{"compound": "diamond cubic Si", "space_group": "Fd-3m", "system": "N on Si's site, charge 0, spin 1/2, about C3v symmetry, nucleus: Si with 3 Si at 2.32 Å, with the most spin", "method": "PBEsol on HSE06 geometries", "remark": "the isotropic part lacks core polarization", "²⁹Si Fermi contact term [MHz]": -140, "anisotropic ²⁹Si hyperfine constant b (A∥ = a + 2b) [MHz]": -44.5}